Computed values

1. MgNbGa₂ (space group P4/mmm, no. 123): HSE06 hybrid DFT (remark: doubtful: it includes the strain energy of another functional's geometry) formation energy -0.22 eV per atom
2. RbCsI₂S₆ (space group Pm, no. 6): TASK mean electron effective mass 0.59 electron masses
3. kesterite Cu₂ZnGeTe₄, +1% strain applied along the [100] axis: r2SCAN meta-GGA (remark: doubtful: the gap is so narrow that the bands may be crossed or inverted) calculated smallest direct gap 0.166 eV
4. Ba₂SrPbSe₄ (space group P2/m, no. 10), (001) biaxial strain, ε∥ = +2.25%, ε⊥ = 0: DFT (PBEsol) energy relative to the unstrained cell 9.535 meV/atom, mean in-plane stress, positive in tension 2.025 GPa
5. CuIn₃P₂S₂ (space group P-4m2, no. 115): DFT-LDA (remark: without LO-TO splitting) highest zone-center phonon frequency 346 cm⁻¹
6. LiAgMoO₄ (space group I-4, no. 82): DD-r2SCANH calculated band gap 5.89 eV
7. HfZr₃Cl₈ (space group R3m, no. 160): r2SCAN+D3(BJ) (remark: without LO-TO splitting) highest zone-center phonon frequency 340 cm⁻¹
8. Ge₂S₃Te (space group Pm, no. 6): PET-OMat-S (machine-learned potential) (remark: doubtful: it includes the strain energy of another functional's geometry) formation energy -0.09 eV per atom
9. In₂Ga₂AlAs₃P₂ (space group Cm, no. 8): AM05 (remark: doubtful: it includes the strain energy of another functional's geometry) formation energy -0.30 eV per atom
10. LaAuCu₄ (space group F-43m, no. 216): vdW-DF3-opt1 volume 15.5 Å³ per atom
11. Ta₃Mn (space group P4/mmm, no. 123): r2SCAN meta-GGA density 15.37 g/cm³, mean distance to the nearest neighbour 2.758 Å, lattice constant a 4.491 Å, lattice constant c 3.201 Å, mean distance from the Mn site to its 8 nearest neighbours 2.758 Å
12. CaLaYAg (space group P4mm, no. 99): DFT (PBEsol) (remark: doubtful) mean Fermi velocity 2.516 10⁵ m/s